Q: What does r²SCAN give for zinc on the hafnium site near the interface of a-HfO2 on a-InGaZn4O7 (site 1.1 Å deep on the a-HfO2 side of interface 2, coordinated by 6 O, EF = E_VBM(a-InGaZn4O7), μ_Zn and μ_Hf from bulk hcp Zn and hcp Hf) (remark: one site in one model; not checked against measurements)?
A: The defect formation energy in charge state 0 is 8.93 eV and the defect formation energy in charge state -1 is 9.32 eV.

Task: estimate the r²SCAN molecular dynamics result for one impact of a neutral 50 eV Ar atom on Cl-terminated Si0.5Ge0.5(100)-(2×1) (one Cl per dimer atom) (incident at 75° from the normal, on a line that passes 1.85 Å from Cl 1.9 Å above the top and 1.08 Å from Cl 2.0 Å above the top, slab at 0 K) (remark: not checked against measurements; one trajectory, not a mean).
Answer: exit angle of the scattered Ar from the surface normal 75 deg and deflection angle of the reflected Ar from its incoming direction 34 deg

Task: estimate the RPBE//rev-vdW-DF2 result for CH3OH(ad) → CH3O(ad) + H(ad) on Mo(110) with toluene precoverage 1.1 nm⁻² (simulation cell of 1.75 nm² in the surface plane) (remark: not checked against measurements).
Answer: reaction energy for separately adsorbed reactants and products -1.30 eV

Q: What does PBEsol on r²SCAN+rVV10 geometries give for a shorted capacitor of wurtzite Al0.67Sc0.33N (0001) between W(110) electrodes (8 cation planes thick, ordered alloy with zigzag chains of the rarer cation, bcc W strained to fit the film, abrupt single-domain model, with 2/3 N added for each outermost cation at its top interface, polarized toward the top interface) (remark: not checked against measurements)?
A: The out-of-plane internal field E_int in the film (positive if parallel to the polarization) is 5.7 MV/cm.

Q: What does r²SCAN+rVV10 give for NbN(100) from a bare start, with 7.7 N per nm² substituted, each by 3 F (lateral cell area of 0.78 nm²) (remark: a rebuilt layer, which a real surface needn't reach; from a provisional projection; r2SCAN+rVV10's magnetism here may be an artefact; the slab may be too thin)?
A: The initial mean ICOHP of intact Nb–N backbonds, surface Nb later bonded to 1 added F is -3.52 eV and the average Nb-N back-bond ICOHP after surface modification (unbroken bonds, surface Nb with 1 added F) is -3.66 eV.

Task: estimate the HSE result for an H at an O vacancy site in amorphous In La oxide with In and La in the atomic ratio 5:1 (averaged over sites) (remark: a learned potential made the glass; not checked against measurements; the RPA puts such levels lower in energy; some of its traps are shallow in r2SCAN, and may ionise in a larger cell).
Answer: (1−/1+) defect level below the bottom of the conduction band -0.80 eV and thermodynamic transition level ε(+1/-1) measured downwards from the CBM, after any downhill hop in each charge state -0.94 eV

Task: estimate the PBEsol on rescaled r²SCAN geometries result for a free-standing 0.64 nm thick (11-20) film of Al3Ir (P63/mmc, hexagonal) (3-layer slab).
Answer: DOS at EF 0.370 states/(eV atom)

Task: estimate the TASK result for N-decorated O vacancy near the interface of amorphous HfO2 on amorphous SiO2 (distance from interface 1 into the amorphous HfO2: 1.2 Å) (remark: one site in one model; the passivant doesn't stay bonded at the defect; includes a wider rearrangement of the stack; an unsure charge correction; the same calculation in HSE06 missed its lab check).
Answer: E(+5/+2) − EV, with EV of amorphous HfO2 1.00 eV

Task: estimate the ωB97X-D3(BJ) result for the reactant complex of the gas-phase protolysis Ir(acac)(cod) + CH3CH(CH3)OH → Ir(CH3CH(CH3)O)(cod) + Hacac (singlet; Hacac: acetylacetone (enol), acac: acetylacetonate, cod: 1,5-cyclooctadiene).
Answer: distance between the Ir and O atoms whose bond is broken in the reaction 2.06 Å, Ir–O Mayer BO (bond cleaved in the reaction) 0.85, distance between the H and O atoms whose bond is broken in the reaction 0.97 Å, H–O Mayer BO (bond cleaved in the reaction) 0.95, r(Ir–O) for the bond made in the reaction 3.93 Å and iridium-oxygen bond order from Mayer analysis for the bond that the reaction forms 0.00

Task: estimate the PBEsol on r²SCAN+rVV10 geometries result for an isolated slab with 6 metal-atom layers built from bulk ferroelectric Pca21 HfO2 in the (010) orientation (polar axis c, 2×1 cell, bare, doped with 1 Al for Hf and 1 interstitial H per 53 Å² cell, dopants in the second cation layer at the face with the higher vacuum level before doping) (remark: not checked against measurements).
Answer: dopant solution energy (sources: corundum and H2O, sink: monoclinic HfO2) -0.573 eV per Al and change in vacuum level difference upon doping (initially higher-E_vac face minus initially lower-E_vac face) -0.33 eV

Task: estimate the r²SCAN+rVV10 result for the reaction N-Ti(NMe2)3* + N2H4 → N-Ti(NMe2)2(NHNH2)* + HNMe2 (co-reactant's ligand exchange; following N-H* + Ti(NMe2)4 → N-Ti(NMe2)3* + HNMe2; the grafted Ti is bonded to one NH of the surface) on β-Si3N4(0001) slab with 6.0 NH2 and 6.0 NH surface sites per nm² (periodic cell with a 1.50 nm² cross section) (remark: this method missed its lab check on barriers).
Answer: activation energy from the adsorbed state 1.00 eV, TS energy relative to isolated reactants 0.29 eV, reverse energy barrier from the product state before desorption 0.30 eV and overall Ea (max. rise from any state to a later state, incl. desorption) 1.00 eV

Task: estimate the GGA-PBEsol result for a cell of 16 CaO formula units in the NaCl structure with 4 Zn substituting for Ca (single SQS, relaxed to zero stress) (remark: not checked against measurements).
Answer: E − [0.75 E(rs-CaO) + 0.25 E(wz-ZnO)] 136.1 meV per formula unit